First-principles data

Crystal & Theory & Result \\
\hline
tetragonal GeO2(100) deposited on tetragonal MnO2(100) & r2SCAN+rVV10 with HSE06 band edges & E_v(GeO2) - E_v(MnO2) -0.257 eV; E_c(GeO2) - E_c(MnO2) 1.72 eV \\
InSe(0001) [P6_3/mmc] deposited on monoclinic V2O5(001) & r2SCAN+rVV10 with HSE06 band edges & E_v(InSe) - E_v(V2O5) 2.34 eV; E_c(InSe) - E_c(V2O5) 0.629 eV \\
cubic AlAs(110) deposited on tetragonal InGaP2(112) [zincblende (110)] & r2SCAN+rVV10 with HSE06 band edges & E_v(AlAs) - E_v(InGaP2) -0.199 eV; E_c(AlAs) - E_c(InGaP2) 0.000537 eV \\
trigonal MgCl2(0001) deposited on cubic Cs2TeCl6(111) & r2SCAN+rVV10 with HSE06 band edges & E_v(MgCl2) - E_v(Cs2TeCl6) -2.45 eV; E_c(MgCl2) - E_c(Cs2TeCl6) 1.37 eV \\